First-principles data

* substitutional Cu on Si sites at the (111) twin boundary of MnP-type NiSi, Si substitutional site, 1.6 Å off the boundary plane, 1 solute/1.14 nm²: r2SCAN meta-GGA (remark: not checked against measurements) solute binding energy relative to a substitutional site in bulk NiSi, negative if bound 0.32 eV
* Al substituting for Ni at the coincidence interface of Pnma NiSi(010) with Ta-terminated WC-type TaN(0001), substituting for Ni 1.3 Å from the interface plane, one solute atom per 1.42 nm², matched at 5:19 surface cells, rotated by 7.4°, TaN strained by 3.5% and -3%: r2SCAN meta-GGA (remark: not checked against measurements; an idealized interface, with no sites tried inside the TaN) solute binding energy relative to a substitutional site in bulk NiSi, negative if bound -1.35 eV